First-principles data

wurtzite gallium nitride, Ge–Mn defect pair (Ge_Ga–Mn_Ga), charge 0, spin 5/2, about C1 symmetry, nucleus: Ga with 4 N at 1.91 to 1.96 Å, 3.18 Å from the atom with the most spin, the higher in isotropic coupling's size of 2 such by HSE06 hybrid DFT (remark: the isotropic part lacks core polarization) => ⁶⁹Ga isotropic hyperfine coupling 8.80 MHz, anisotropic part (A∥ − a_iso)/2 of the ⁶⁹Ga hyperfine interaction 0.65 MHz
zinc-blende gallium arsenide, interstitial W (W_i), charge +2, spin 1, about C3v symmetry, nucleus: Ga with 4 As at 2.40 to 2.55 Å and 1 W at 2.56 Å, 2.56 Å from the atom with the most spin by PBEsol on HSE06 geometries (remark: the isotropic part lacks core polarization) => ⁶⁹Ga isotropic hyperfine coupling -46.5 MHz, anisotropic part (A∥ − a_iso)/2 of the ⁶⁹Ga hyperfine interaction -0.40 MHz